Calculated properties

φ-AgIn2 (I4/mcm), neutral In-on-Ag antisite defect, 24-atom host supercell by PBE => electronic DOS in a window of about ±0.4 eV centered on the Fermi energy 0.411 states/eV per atom
NbS2, neutral Nb-on-S antisite defect in a sheet, 36-atom host supercell by r²SCAN+SOC => electronic DOS in a window of about ±0.4 eV centered on the Fermi energy 0.565 states/eV per atom
YTiGe (P4/nmm), neutral Ti vacancy, 24-atom host supercell by PBEsol => electronic DOS in a window of about ±0.4 eV centered on the Fermi energy 1.173 states/eV per atom
HfTiSi4 (F222) by PBE => electronic DOS in a window of about ±0.4 eV centered on the Fermi energy 0.349 states/eV per atom
Ta2CN (P3m1), neutral N vacancy, 36-atom host supercell by r²SCAN+D3(BJ) => electronic DOS in a window of about ±0.4 eV centered on the Fermi energy 0.383 states/eV per atom
D023 HfAl3 (I4/mmm), Zr replacing Hf, 12.5% Zr doping by PBE => electronic DOS in a window of about ±0.4 eV centered on the Fermi energy 0.276 states/eV per atom
GeSi8C3 (P3m1), neutral Si vacancy (site 3 of 8), 36-atom host supercell by PBE+D3(BJ) => electronic DOS in a window of about ±0.4 eV centered on the Fermi energy 0.178 states/eV per atom
Sr2ZrRuO6 (I4/m) by LAK => electronic DOS in a window of about ±0.4 eV centered on the Fermi energy 0.236 states/eV per atom, spin polarization near the Fermi level -99.90 %, maximum atom-resolved spin moment 1.512 μ_B